Simulation summary

Within LDA, monoclinic ordered LaGa$_{0.5}$Al$_{0.5}$O$_3$ (No. 12) is found to have a conduction-band effective mass of 0.68 m_0.
trigonal ordered InSe$_{0.75}$S$_{0.25}$ (No. 156) was studied in PBE+D3(BJ), where its conduction-band effective mass equals 0.08 m_0.
A nanosheet of indium(I) iodide (InI) (+1% in-plane uniaxial strain perpendicular to the shortest lattice vector) was studied in PBE, where its conduction-band effective mass equals 0.24 m_0.
Within PBE, In2GaP3 (Imm2) (-0.8% uniaxial strain along [010]) is found to have a conduction-band effective mass of 0.08 m_0.